First-principles data

crystal; symmetry; system; method; remark; result
BaSi₆ON₈(110) surface; Imm2; a half-occupied layer of Ba termination above N, from the bulk band edges; HSE06; -; E_vac − E_CBM -0.03 eV
diamond cubic silicon; -; As at an interstitial site; r2SCAN with HSE06 band edges; -; "ε(0/1+) − Ev 0.47 eV; Ec − ε(0/1+) 0.67 eV; ε(1−/0) − Ev 0.89 eV; Ec − ε(1−/0) 0.26 eV"
Ti3P-type Ta₃Si(001) surface; -; Ta termination above Ta and TaSi; r2SCAN; -; electron work function 3.62 eV
Ag₂CdGeTe₂Se₂; C2; Cd vacancy defect; DD-RSH-CAM; -; "ε(2−/1−) − Ev 0.60 eV; Ec − ε(2−/1−) 0.41 eV"
Na₄Be₂SnSi₆O₁₈·2H₂O(100) surface; C2/c; a half-occupied layer of Be termination above 2 O; r2SCAN; -; azimuthally averaged tensile surface stress -0.3 N/m
LaYRu₂Ga₂; P3̄m1; neutral Y vacancy defect, Y-rich; r2SCAN; Another defect let the crystal relax to a form that is 5 meV per atom lower, so the crystal may be unstable, though in a metal so small a gain may come from the sampling of k-points; formation energy E_f 2.29 eV
α-alumina; -; pair made of Ti at the Al position and Ca at the Al position; HSE06; shallow levels aren't counted; "most positive stable net charge 2 e; lower limit of the stable charge-state range -2 e"
β-silicon nitride; -; pair made of Hf at the Si position and Hf at the Si position; PBE0; "some electrons of Hf_Si–Hf_Si(-3) may be the host's own; some electrons of Hf_Si(-2) may be the host's own"; complex binding energy for (Hf_Si-Hf_Si)³⁻ formed from Hf_Si²⁻ + Hf_Si¹⁻ (positive = bound) -0.04 eV
ordered Sc₀.₁₂₅Al₀.₈₇₅N; Cm; N antisite on the Al site, site 2a at 0.51 0 0.01, in the growth that favours it most; r2SCAN with HSE06 band edges; -; "formation energy in the +2 charge state with the Fermi level at the valence band maximum 4.67 eV; formation energy in the +1 charge state with the Fermi level at the valence band maximum 6.10 eV; formation energy in the 0 charge state with the Fermi level at the valence band maximum 7.46 eV; formation energy in the -1 charge state with the Fermi level at the valence band maximum 10.21 eV; formation energy in the -3 charge state with the Fermi level at the valence band maximum 18.16 eV; formation energy in the -4 charge state with the Fermi level at the valence band maximum 23.22 eV"
zinc-blende ZnS; -; Sb at the S position, in the growth that favours it most; r2SCAN with HSE06 band edges; -; "formation energy in the +3 charge state with the Fermi level at the valence band maximum 0.93 eV; formation energy in the +2 charge state with the Fermi level at the valence band maximum 0.57 eV; formation energy in the +1 charge state with the Fermi level at the valence band maximum 0.85 eV; formation energy in the 0 charge state with the Fermi level at the valence band maximum 1.75 eV; formation energy in the -1 charge state with the Fermi level at the valence band maximum 3.38 eV"
pseudowollastonite-type strontium germanate(110) surface; -; a half-occupied layer of SrO₂ termination above O; r2SCAN; -; "change in distance of the outermost O atoms from the slab midplane on relaxation -0.08 Å; change in distance of the outermost Sr atoms from the slab midplane on relaxation -0.20 Å"
Zr₃N(001) surface; Cmme; 3 Zr termination above Zr₃N₂; r2SCAN; -; azimuthally averaged tensile surface stress 2.3 N/m